Simulation summary

Compound & Case & Theory & Remark & Result \\
\hline
gaseous ZrCl3(hfac) & name: trichloro(hexafluoroacetylacetonato)zirconium & G0W0@ωB97X-D3(BJ)//ωB97X-D3(BJ) & not checked against measurements & E$_{B}$ of occupied level 13 (numbered from the HOMO, degenerate levels grouped) 16.1 eV; E$_{B}$ of occupied level 14 (numbered from the HOMO, degenerate levels grouped) 16.7 eV; E$_{B}$ of occupied level 15 (numbered from the HOMO, degenerate levels grouped) 16.7 eV; E$_{B}$ of occupied level 16 (numbered from the HOMO, degenerate levels grouped) 17.0 eV; E$_{B}$ of occupied level 17 (numbered from the HOMO, degenerate levels grouped) 17.4 eV; E$_{B}$ of occupied level 18 (numbered from the HOMO, degenerate levels grouped) 17.6 eV \\
gaseous WF6(thf) & name: hexafluoro(tetrahydrofuran)tungsten & G0W0@ωB97X-D3(BJ)//ωB97X-D3(BJ) & not checked against measurements & E$_{B}$ of occupied level 13 (numbered from the HOMO, degenerate levels grouped) 15.7 eV; E$_{B}$ of occupied level 14 (numbered from the HOMO, degenerate levels grouped) 16.1 eV; E$_{B}$ of occupied level 15 (numbered from the HOMO, degenerate levels grouped) 16.1 eV; E$_{B}$ of occupied level 16 (numbered from the HOMO, degenerate levels grouped) 16.8 eV; E$_{B}$ of occupied level 17 (numbered from the HOMO, degenerate levels grouped) 17.3 eV; E$_{B}$ of occupied level 18 (numbered from the HOMO, degenerate levels grouped) 17.5 eV \\
gaseous Ru(Me-amd)2(CO)2 & name: dicarbonylbis(N,N'-dimethylacetamidinato)ruthenium & G0W0@ωB97X-D3(BJ)//ωB97X-D3(BJ) & not checked against measurements & E$_{B}$ of occupied level 13 (numbered from the HOMO, degenerate levels grouped) 14.6 eV; E$_{B}$ of occupied level 14 (numbered from the HOMO, degenerate levels grouped) 14.9 eV; E$_{B}$ of occupied level 15 (numbered from the HOMO, degenerate levels grouped) 14.9 eV; E$_{B}$ of occupied level 16 (numbered from the HOMO, degenerate levels grouped) 15.3 eV; E$_{B}$ of occupied level 17 (numbered from the HOMO, degenerate levels grouped) 15.3 eV; E$_{B}$ of occupied level 18 (numbered from the HOMO, degenerate levels grouped) 15.7 eV \\
gaseous RhClBr & name: bromochlororhodium & G0W0@ωB97X-D3(BJ)//ωB97X-D3(BJ) & not checked against measurements & E$_{B}$ of occupied level 13 (numbered from the HOMO, degenerate levels grouped) 24.8 eV \\
gaseous LaCl2(NMe2) & name: dichloro(dimethylamido)lanthanum & G0W0@ωB97X-D3(BJ)//ωB97X-D3(BJ) & not checked against measurements & E$_{B}$ of occupied level 13 (numbered from the HOMO, degenerate levels grouped) 22.7 eV; E$_{B}$ of occupied level 14 (numbered from the HOMO, degenerate levels grouped) 23.1 eV; E$_{B}$ of occupied level 15 (numbered from the HOMO, degenerate levels grouped) 23.1 eV; E$_{B}$ of occupied level 16 (numbered from the HOMO, degenerate levels grouped) 25.8 eV; E$_{B}$ of occupied level 17 (numbered from the HOMO, degenerate levels grouped) 26.4 eV; E$_{B}$ of occupied level 18 (numbered from the HOMO, degenerate levels grouped) 26.7 eV \\
gaseous Si(iBu)Cl2 & name: dichloro(isobutyl)silicon & G0W0@ωB97X-D3(BJ)//ωB97X-D3(BJ) & not checked against measurements & E$_{B}$ of occupied level 13 (numbered from the HOMO, degenerate levels grouped) 14.3 eV; E$_{B}$ of occupied level 14 (numbered from the HOMO, degenerate levels grouped) 15.0 eV; E$_{B}$ of occupied level 15 (numbered from the HOMO, degenerate levels grouped) 15.5 eV; E$_{B}$ of occupied level 16 (numbered from the HOMO, degenerate levels grouped) 16.1 eV; E$_{B}$ of occupied level 17 (numbered from the HOMO, degenerate levels grouped) 16.8 eV; E$_{B}$ of occupied level 18 (numbered from the HOMO, degenerate levels grouped) 17.1 eV \\
gaseous Ga(NEt2)2 & name: bis(diethylamido)gallium & G0W0@ωB97X-D3(BJ)//ωB97X-D3(BJ) & not checked against measurements & E$_{B}$ of occupied level 13 (numbered from the HOMO, degenerate levels grouped) 13.6 eV; E$_{B}$ of occupied level 14 (numbered from the HOMO, degenerate levels grouped) 14.2 eV; E$_{B}$ of occupied level 15 (numbered from the HOMO, degenerate levels grouped) 14.4 eV; E$_{B}$ of occupied level 16 (numbered from the HOMO, degenerate levels grouped) 15.3 eV; E$_{B}$ of occupied level 17 (numbered from the HOMO, degenerate levels grouped) 15.6 eV; E$_{B}$ of occupied level 18 (numbered from the HOMO, degenerate levels grouped) 15.9 eV \\
gaseous WCl5(OSiMe3) & name: pentachloro(trimethylsiloxo)tungsten & G0W0@ωB97X-D3(BJ)//ωB97X-D3(BJ) & not checked against measurements & E$_{B}$ of occupied level 13 (numbered from the HOMO, degenerate levels grouped) 15.3 eV; E$_{B}$ of occupied level 14 (numbered from the HOMO, degenerate levels grouped) 15.4 eV; E$_{B}$ of occupied level 15 (numbered from the HOMO, degenerate levels grouped) 18.2 eV; E$_{B}$ of occupied level 16 (numbered from the HOMO, degenerate levels grouped) 22.8 eV; E$_{B}$ of occupied level 17 (numbered from the HOMO, degenerate levels grouped) 23.7 eV; E$_{B}$ of occupied level 18 (numbered from the HOMO, degenerate levels grouped) 24.6 eV \\
gaseous YCl2(NEt2) & name: dichloro(diethylamido)yttrium & G0W0@ωB97X-D3(BJ)//ωB97X-D3(BJ) & not checked against measurements & E$_{B}$ of occupied level 13 (numbered from the HOMO, degenerate levels grouped) 16.2 eV; E$_{B}$ of occupied level 14 (numbered from the HOMO, degenerate levels grouped) 16.7 eV; E$_{B}$ of occupied level 15 (numbered from the HOMO, degenerate levels grouped) 16.7 eV; E$_{B}$ of occupied level 16 (numbered from the HOMO, degenerate levels grouped) 19.5 eV; E$_{B}$ of occupied level 17 (numbered from the HOMO, degenerate levels grouped) 21.1 eV; E$_{B}$ of occupied level 18 (numbered from the HOMO, degenerate levels grouped) 23.3 eV \\
gaseous MoMe5 & name: pentamethylmolybdenum & G0W0@ωB97X-D3(BJ)//ωB97X-D3(BJ) & not checked against measurements & E$_{B}$ of occupied level 13 (numbered from the HOMO, degenerate levels grouped) 22.0 eV \\
gaseous SnFCl2 & name: dichlorofluorotin & G0W0@ωB97X-D3(BJ)//ωB97X-D3(BJ) & not checked against measurements & E$_{B}$ of occupied level 13 (numbered from the HOMO, degenerate levels grouped) 25.3 eV; E$_{B}$ of occupied level 14 (numbered from the HOMO, degenerate levels grouped) 25.7 eV; E$_{B}$ of occupied level 15 (numbered from the HOMO, degenerate levels grouped) 35.6 eV \\
gaseous BMeEt & name: ethyl(methyl)boron & G0W0@ωB97X-D3(BJ)//ωB97X-D3(BJ) & not checked against measurements & E$_{B}$ of occupied level 13 (numbered from the HOMO, degenerate levels grouped) 22.9 eV; E$_{B}$ of occupied level 14 (numbered from the HOMO, degenerate levels grouped) 24.3 eV \\
gaseous YCl2(NHMe) & name: dichloro(methylamido)yttrium & G0W0@ωB97X-D3(BJ)//ωB97X-D3(BJ) & not checked against measurements & E$_{B}$ of occupied level 13 (numbered from the HOMO, degenerate levels grouped) 26.6 eV; E$_{B}$ of occupied level 14 (numbered from the HOMO, degenerate levels grouped) 33.2 eV \\
gaseous MnH(CO)3 & name: tricarbonylhydridomanganese & G0W0@ωB97X-D3(BJ)//ωB97X-D3(BJ) & not checked against measurements; a ground state's spin is unsure & E$_{B}$ of occupied level 13 (numbered from the HOMO, degenerate levels grouped) 18.9 eV; E$_{B}$ of occupied level 14 (numbered from the HOMO, degenerate levels grouped) 19.8 eV; E$_{B}$ of occupied level 15 (numbered from the HOMO, degenerate levels grouped) 34.7 eV; E$_{B}$ of occupied level 16 (numbered from the HOMO, degenerate levels grouped) 35.6 eV \\
gaseous HfCp2Cl & name: chlorobis(cyclopentadienyl)hafnium & G0W0@ωB97X-D3(BJ)//ωB97X-D3(BJ) & not checked against measurements & E$_{B}$ of occupied level 13 (numbered from the HOMO, degenerate levels grouped) 18.2 eV; E$_{B}$ of occupied level 14 (numbered from the HOMO, degenerate levels grouped) 22.7 eV; E$_{B}$ of occupied level 15 (numbered from the HOMO, degenerate levels grouped) 23.1 eV; E$_{B}$ of occupied level 16 (numbered from the HOMO, degenerate levels grouped) 27.1 eV; E$_{B}$ of occupied level 17 (numbered from the HOMO, degenerate levels grouped) 38.7 eV \\
gaseous Ni(OH)(dmamp) & name: (1-dimethylamino-2-methyl-2-propoxo)(hydroxo)nickel & G0W0@ωB97X-D3(BJ)//ωB97X-D3(BJ) & not checked against measurements & E$_{B}$ of occupied level 13 (numbered from the HOMO, degenerate levels grouped) 11.8 eV; E$_{B}$ of occupied level 14 (numbered from the HOMO, degenerate levels grouped) 12.0 eV; E$_{B}$ of occupied level 15 (numbered from the HOMO, degenerate levels grouped) 12.1 eV; E$_{B}$ of occupied level 16 (numbered from the HOMO, degenerate levels grouped) 12.3 eV; E$_{B}$ of occupied level 17 (numbered from the HOMO, degenerate levels grouped) 12.4 eV; E$_{B}$ of occupied level 18 (numbered from the HOMO, degenerate levels grouped) 12.5 eV \\